We ran rVV10 on Sn5GeAs6 in Cm and found that its shear modulus (Hill average) is 19.77 GPa, its Young's modulus (Hill average) is 49.55 GPa, its highest zone-centre vibration of the computed cell is 233.8 cm⁻¹, its energy of mixing from GeAs and SnAs in the C2/m structure is 6.955 meV/atom and its Poisson's ratio (Hill average) is 0.253.